Simulation summary

HSE06+D3(BJ) predicts that trigonal HfPt2SSe5 [P3m1] has a calculated minimum direct band gap of 1.395 eV.
HSE06 predicts that ZnBiAsO5 [P-1] has a calculated minimum direct band gap of 4.895 eV.